Formula  Space group  System  measured  Method  Remark  B0 [GPa]
B12 Ti1  Fm-3m, no. 225  -  -  PET-OMat-S (machine-learned potential)  -  213
ordered Sn0.5Si2.5N4  F-43m, no. 216  -  -  GFN1-xTB (tight binding)  -  201
CsCoBr3  Pm-3m  -  -  PBEsol  not the ground state  31
Mn1 Nb1 Ta1  P3m1, no. 156  at the lattice parameters of TiTaNb  -  PBEsol  -  124
Al1 C2 V1 W2  P6_3/mmc, no. 194  -  -  PET-OMat-S (machine-learned potential)  -  242
Pt3CuAl2  P3m1  -  -  HSE06  -  172
Al4 Hf5  P6_3/mcm, no. 193  -  -  HSE06  -  115
F4 Gd3 Se2  I4/mmm, no. 139  -  -  PBEsol  -  87
Ge2 Ir1 Ni1  P2_1/m, no. 11  -  -  PET-OMat-S (machine-learned potential)  -  151
Co6 Fe2 Ni1 Sc3  R-3m, no. 166  -  -  PET-OMat-S (machine-learned potential)  -  128
Ta4Ag  I4/m  -  -  r²SCAN  -  184
Ta (tantalum metal)  Fd-3m, no. 227  -  Ta (bcc, Im-3m): bulk modulus 200 GPa  r²SCAN  -  203
As2 Bi1 La6 P3  C2/m, no. 12  -  -  PET-OMat-S (machine-learned potential)  -  62
HfTiRuCo  P4mm  -  -  PET-OMat-S (machine-learned potential)  -  167
O1 Pt3 Zr1  Pm-3m, no. 221  at the lattice parameters of Ti3ZrO  -  vdW-DF2  -  209
Co1 Fe1 Ni5  R3m, no. 160  -  -  EAM (force field)  -  168
Pt5 Rh1  Cmmm, no. 65  at the lattice parameters of RhRu5  -  PET-OMat-S (machine-learned potential)  -  406
Mg1 Pb5 Se1 Te5  P3m1, no. 156  -  -  PET-OMAD-S (machine-learned potential)  -  41
Cd3SeTe2  C2  on the lattice of Hg3SeTe2  -  PBEsol  -  49
Cr2Fe2PtNi3  I4mm  -  -  PET-OMat-S (machine-learned potential)  -  172
PbO (lead monoxide)  P6_3mc, no. 186  -  PbO (phase not stated): bulk modulus 23.1 GPa  LDA  -  37
Ag3 C6 K1 N6 Zn1  P312, no. 149  -  -  SevenNet-0 (machine-learned potential)  -  26
SnGe2SeTe2  I4/mmm  -  -  PBEsol  -  55
BaY2Hg4  Immm  -  -  SevenNet-l3i5 (machine-learned potential)  -  41
MgCdHgS3  C2221  -  -  PET-MAD-S 1.6+D3(BJ) (machine-learned potential)  -  59
Ag3 S4 Tl1 Zr1  P-43m, no. 215  -  -  PBEsol  -  42
ordered Sr0.5Ca0.5Ti2O4  Amm2, no. 38  -  -  MACE-MPA-0 (machine-learned potential)  -  178
Au1 Mg1 Si2 Sr1  I-4m2, no. 119  -  -  r²SCAN  -  75
Cl1 Ga1 S1  R3m, no. 160  at the lattice parameters of AlSCl  -  r2SCAN+D3(BJ)  -  32
Pd5Cu3  I4mm  -  -  PBEsol  -  191
ordered Cd0.25Hg0.25Zn0.5Te  Aem2, no. 39  Cm ordered phase, 62% dissimilar pairs  -  MACE-MPA-0+D3(BJ) (machine-learned potential)  -  47
Mn1 Pd6 Sc1  P4/mmm, no. 123  -  -  LDA  -  194